Q: What does SCAN give for oxygen-site chlorine (ClO) (next to 1 Fe and 1 Nb) in tetragonal barium iron niobate (Ba2FeNbO6) (P4/mmm, No. 123) (16.7% Cl-doped) (remark: not the ground state)?
A: The density of states within about 0.4 eV of the Fermi energy is 0.205 states/eV per atom, the near-EF spin polarization is -64.25 %, the net spin magnetization integrated over the cell is 3.904 μ_B and the largest on-site spin moment is 3.689 μ_B.

Q: What does r2SCAN+rVV10 give for cubic palladium diselenide?
A: The density of states within about 0.4 eV of the Fermi energy is 0.537 states/eV per atom.

Task: estimate the r²SCAN result for Pd3PtAs8 (R-3).
Answer: density of states within about 0.4 eV of the Fermi energy 0.164 states/eV per atom and PtAs2–PdAs2 mixing energy (Pa-3 endmembers as reference) 0.806 meV/atom

Q: What does r²SCAN give for monoclinic HfMoSi8TiZr (P2, No. 3)?
A: The density of states within about 0.4 eV of the Fermi energy is 0.309 states/eV per atom.

Task: estimate the WC result for cubic CHf4N3 (Pm-3m, No. 221).
Answer: density of states within about 0.4 eV of the Fermi energy 0.255 states/eV per atom

Q: What does LDA give for a neutral missing carbon atom (VC) in tetragonal ordered Ge0.5SiSn0.5C (I-4m2, No. 119) (30-atom supercell)?
A: The density of states within about 0.4 eV of the Fermi energy is 0.202 states/eV per atom.

Task: estimate the PW91 result for an ultrathin sheet of CrNbS2Se2.
Answer: density of states within about 0.4 eV of the Fermi energy 0.427 states/eV per atom, near-EF spin polarization 15.59 % and largest on-site spin moment 2.677 μ_B

Task: estimate the r²SCAN result for a neutral Pt vacancy in WPt2 (Immm) (27-atom cell).
Answer: density of states within about 0.4 eV of the Fermi energy 0.518 states/eV per atom

Task: estimate the optB88-vdW result for carbon-site boron (BC) in orthorhombic AlCN3Nb3 (Pmm2, No. 25) (site fraction 1/4).
Answer: density of states within about 0.4 eV of the Fermi energy 0.328 states/eV per atom

Q: What does MS2 give for copper-site palladium (PdCu) (next to 2 Al, 5 Cu and 5 Ru) in monoclinic Al3Cu4Ru3 (Pm, No. 6) (25% Pd-doped)?
A: The density of states within about 0.4 eV of the Fermi energy is 0.607 states/eV per atom.

Q: What does PBEsol give for carbon-site phosphorus (PC) in hexagonal CNNbTa (P-6, No. 174) (11.1% P-doped)?
A: The density of states within about 0.4 eV of the Fermi energy is 0.280 states/eV per atom.

Task: estimate the r2SCAN+D3(BJ) result for a neutral zirconium-on-platinum antisite (ZrPt) in trigonal PtSe3TeZr (P3m1, No. 156) (24-atom supercell).
Answer: density of states within about 0.4 eV of the Fermi energy 0.200 states/eV per atom

Task: estimate the r²SCAN result for HfZr2NbTi4Si8 (Pmm2).
Answer: density of states within about 0.4 eV of the Fermi energy 0.516 states/eV per atom

Q: What does PBE give for a neutral missing zirconium atom (VZr) in tetragonal ordered Zr0.5Ti0.5N (P4/mmm, No. 123) (32-atom supercell)?
A: The density of states within about 0.4 eV of the Fermi energy is 0.389 states/eV per atom.

Q: What does LDA give for monoclinic ordered SnSi1.5Ge0.5C2 (Cm, No. 8)?
A: The density of states within about 0.4 eV of the Fermi energy is 0.101 states/eV per atom.

Q: What does PBE+D3(BJ) give for Bi substituting for S in 3R-Ta2CS2 (R-3m) (1 in 14)?
A: The density of states within about 0.4 eV of the Fermi energy is 0.265 states/eV per atom.

Task: estimate the PBEsol result for a neutral Mo vacancy (site 2 of 2) in WMo3N4 (P-3m1) (32-atom cell).
Answer: density of states within about 0.4 eV of the Fermi energy 0.385 states/eV per atom

Q: What does PBEsol give for cubic CaO3Ta (Pm-3m, No. 221)?
A: The density of states within about 0.4 eV of the Fermi energy is 0.253 states/eV per atom.

Q: What does PBE give for nickel-site silver (AgNi) in monoclinic NiTi (P21/m, No. 11) (biaxial ε∥ = -1.5% on (010), 8.33% Ag)?
A: The density of states within about 0.4 eV of the Fermi energy is 0.976 states/eV per atom.

Task: estimate the LDA result for a neutral selenium-on-germanium antisite (SeGe) in rhombohedral GeSc2Se2Te2 (R3m, No. 160) (28-atom supercell).
Answer: density of states within about 0.4 eV of the Fermi energy 0.250 states/eV per atom

Q: What does PBEsol give for trigonal Co4FeNi (P3m1, No. 156) (+1% biaxial strain in the (0001) plane)?
A: The density of states within about 0.4 eV of the Fermi energy is 1.065 states/eV per atom, the near-EF spin polarization is -44.15 % and the largest on-site spin moment is 2.358 μ_B.

Q: What does RPBE give for boron-site chlorine (ClB) in tetragonal B2C2Y (P4/mbm, No. 127) (site fraction 1/16)?
A: The density of states within about 0.4 eV of the Fermi energy is 0.150 states/eV per atom.

Q: What does optB88-vdW give for hafnium-site molybdenum (MoHf) in trigonal CHfNZr (P3m1, No. 156) (site fraction 1/9)?
A: The density of states within about 0.4 eV of the Fermi energy is 0.309 states/eV per atom.

Q: What does LDA give for a neutral missing aluminum atom (VAl) in trigonal Al2Ni (P-3m1, No. 164) (27-atom supercell)?
A: The density of states within about 0.4 eV of the Fermi energy is 0.465 states/eV per atom.